Crystal & Symmetry & Theory & Result & lab value \\
\hline
alpha-PbGe$_{4}$O$_{9}$ & - & r2SCAN shifted to the HSE06 gap & RI (long-wavelength limit) 1.88; ion-clamped dielectric constant 3.53; n(589 nm) 1.91; zero-frequency electronic birefringence Δn(0) 0.031; optical birefringence at 589 nm 0.035; V-number 38 & PbGe4O9 (otjisumeite): refractive index 1.92 (single crystal, at 589 nm, least principal value) \\
monoclinic UAg$_{2}$Na$_{2}$S$_{4}$ & C2/m & r2SCAN & closest Ag–S contact distance 2.49 Å; closest U–S contact distance 2.73 Å; closest Na–S contact distance 2.86 Å & - \\
cubic Zn$_{13}$Eu & Fm$\bar{3}$c & r2SCAN & plasma frequency ω$_{p}$ 3.60 eV; root mean square (RMS) electron velocity on the Fermi surface 6.67 ×10⁵ m/s; ρλ 28.0 ×10⁻¹⁶ Ω m²; spin polarization P of the electric current 3 % & - \\
Ca2MgPd4Ge3 & P-4m2 & r2SCAN & hyperbolic window width 0.00 eV; interband ε$_{2}$ averaged over 800–2500 nm 35 & - \\